NaLiCaBr4 (Cm) by r²SCAN -> elastic Debye temperature θ_D 163.6 K
In₅AlP₄As₂ (Pm) by r²SCAN -> cell parameter a 5.896 Å, b 4.174 Å, unit-cell parameter c 12.51 Å
trirutile-type nickel tantalate(100) surface, t_film = 4.7 Å by r²SCAN -> calculated E_g 2.32 eV
TiMnSb (P4/nmm) by WC -> N(E) within ~0.2 eV of E_F 0.544 states/eV per atom, Voigt–Reuss–Hill shear modulus 47.41 GPa, VRH-averaged elastic modulus E 126.4 GPa, elastic stiffness coefficient c11 209.3 GPa, elastic stiffness coefficient c12 94.59 GPa, elastic stiffness coefficient c13 73.51 GPa
ReCr₂O₆(101) surface (P4₂/mnm), t_film = 8.0 Å by GGA-PBEsol -> total magnetic moment per atom 0.76 μB per atom
Mg₁₅Bi (P6̄m2), Li_Mg defect (site 2 of 5), 1-in-30 replacement by GGA-PBEsol -> N(E) within ~0.4 eV of E_F 0.436 states/eV per atom
Cs5Br3I2 (C2/m), neutral Br vacancy (5-fold site), 30-atom cell, from the pure elements by GGA-PBEsol -> energy of formation 3.98 eV
MgSn₂O₃ (Pmmn), 2D slab, 2-layer slab by MGGAC -> calculated lowest direct band-gap energy E_dir 2.364 eV
AuCu₃Zn₄ (P4/mmm) by r²SCAN -> N(E) within ~0.4 eV of E_F 0.239 states/eV per atom
Ti₂FeIr₂PdGa₂ (P4̄m2) by HSE -> calculated E_g 0.00 eV
HfTiAuCu(110) surface (P4mm), t_film = 11.6 Å by HSE -> calculated E_g 0.00 eV
NaSrBi (P-62m), (10-10) surface, 21.6 Å film by r²SCAN -> γ_surf 0.64 J m-2
Sr₂Au₃Ag (Cm), neutral V_Au defect (site 3 of 3), supercell size: 24 atoms by r2SCAN+SOC -> N(E) within ~0.4 eV of E_F 0.327 states/eV per atom
LiLa₂NbO₆(010) surface (P2₁/c), t_film = 5.8 Å by HISS (remark: doubtful: it includes the strain energy of another functional's geometry) -> γ_surf 1.09 J m-2
Mn₂Ga₂Sn, thin (0001)-oriented layer, roughly 15 angstroms thick, using the ordered phase's crystallographic axes, outermost gallium atoms replaced by lead by rev-vdW-DF2 -> total magnetic moment per atom 0.95 μB per atom
SnSi3C2Ge2 (P3m1) by MACE-MPA-0 (machine-learned potential) -> bulk elastic modulus 95 GPa
ordered Zr₀.₂₅Ti₀.₇₅Te₂, neutral V_Te defect (next to 2 Ti and 1 Zr) in a sheet, supercell size: 36 atoms, reference: pure elements by r²SCAN -> energy of formation 1.89 eV
ordered AlP₀.₅Sb₀.₅(110) surface (I4̄2d), t_film = 6.2 Å by r2SCAN+D3(BJ) -> γ_surf 0.98 J m-2
Cd4SnS5 (I4/mmm), neutral S vacancy (next to 2 Cd and 4 Sn), 50-atom cell by r²SCAN -> average nearest-neighbor outward relaxation at the defect site -0.084 Å, largest displacement magnitude among host-lattice atoms 0.234 Å
PtTeSe₄ (P1̄), 2D slab, 3-layer slab by TM (remark: doubtful) -> m_h* (harmonic average over directions) 0.472 m_0
Pt2Te3 (R-3m), S substituting for Te (site 1 of 3), 16.7% S by GGA-PBEsol (remark: doubtful: it relaxed to a cell whose proportions differ from the given one's by over 8%) -> N(E) within ~0.4 eV of E_F 0.354 states/eV per atom
BaAgBi(112̄0) surface (P6̄m2), t_film = 4.9 Å by HSE -> calculated E_g 0.66 eV
Fe₂Pt₂Ni₅ (C2/m) by MACE-MPA-0 (machine-learned potential) -> E_f -0.07 eV atom⁻¹
Pb₇SSe₄Te₂ (Fmm2), Na_Pb defect (site 3 of 7), 1-in-14 replacement by r²SCAN (remark: doubtful: the k-mesh, or the interpolation on it, may be too coarse) -> cell parameter a 6.189 Å, b 6.211 Å
Zr₃In(0001) surface (P6₃/mmc), t_film = 10.3 Å by MACE-MPA-0 (machine-learned potential) -> γ_surf 1.37 J m-2
Ni₃InSnSe₂ (R3̄m), neutral V_Sn defect, supercell size: 28 atoms by AM05 -> N(E) within ~0.4 eV of E_F 0.555 states/eV per atom
WRh (P4/mmm), (110) surface, 5.8 Å film by r²SCAN -> γ_surf 3.39 J m-2
ordered Sc₀.₅In₀.₅N (C2/c), neutral Nᵢ defect, supercell size: 32 atoms by GGA-PBEsol -> calculated largest gap near E_F 0.850 eV, calculated HOMO-LUMO gap 0.000 eV
CoFCl, 2D slab by GGA-PBEsol -> largest single-site spin moment (m_max) 2.502 Bohr magnetons
Cu4CoSnSiS7 (P1) by MS1 (remark: not the ground state; doubtful: it includes the strain energy of another functional's geometry) -> formation energy referenced to the C2 phases of Cu₄CoSi₂S₇ and Cu₄CoSn₂S₇ 3.647 meV per atom
Mg₂Y₃ScPd₆ (I4mm) by MACE-MPA-0 (machine-learned potential) -> V/N 19.4 Å3/atom
Nb₄SiBi₂(101) surface (I4/mcm), t_film = 11.1 Å by GGA-PBEsol -> vacuum work function 4.03 eV